According to DFT-PBEsol, TiP-type zirconium monoarsenide (space group No. 194) has an E_form of -1.22 eV per atom. According to DFT (r2SCAN), ordered Ta0.5Nb0.5Te2.5Se1.5 (space group No. 1) has an E_form of -0.42 eV per atom. At the r2SCAN+D3(BJ) level, BaCu2As2 (space group No. 139) shows an E_form of -0.61 eV per atom. At the MACE-MPA-0+D3(BJ) (machine-learned potential) level, CdInGaO4 (space group Imma) shows an E_form of -1.75 eV per atom. According to DFT (r2SCAN), a sheet of PbGeAs2 (space group Cm) (1 layer) (remark: doubtful: it includes the strain energy of another functional's geometry) has an E_form of 0.12 eV per atom. According to rev-vdW-DF2, Ge2MnTe4 (space group No. 160) has an E_form of -0.11 eV per atom. According to DFT-PBEsol, YNi2B2C (space group I4/mmm) has an E_form of -0.56 eV per atom. According to DFT-PBEsol, sodium orthothioborate (space group No. 15) has an E_form of -0.95 eV per atom. At the MS2 level, TiSi2O6 (space group C2) (remark: doubtful: it includes the strain energy of another functional's geometry) shows an E_form of -2.79 eV per atom. According to SevenNet-0 (machine-learned potential), a freestanding sheet of ordered SnS0.5Se0.5 (space group No. 38) (1 layer) (remark: doubtful: it includes the strain energy of another functional's geometry) has an E_form of -0.40 eV per atom. According to DFT (LDA), TiSnF8 (space group Cmmm) has an E_form of -3.05 eV per atom. According to PBEsol+D3(BJ), elpasolite K2NaAlH6 has an E_form of -0.33 eV per atom. According to DFT-PBE, Ru2PtNi (space group Cm) (remark: doubtful: it includes the strain energy of another functional's geometry) has an E_form of 0.08 eV per atom. According to r2SCAN+D3(BJ), Ga3Te2Se (space group No. 12) has an E_form of -0.48 eV per atom. According to DFT (r2SCAN), Zr2VC3 (space group No. 71) (remark: doubtful: it includes the strain energy of another functional's geometry) has an E_form of -0.76 eV per atom. At the DFT-PBEsol level, dysprosium tantalate (space group No. 13) (remark: not the ground state; doubtful: the cells may be in different spin or electronic states, so their differences needn't come from the stated change) shows an E_form of -3.26 eV per atom.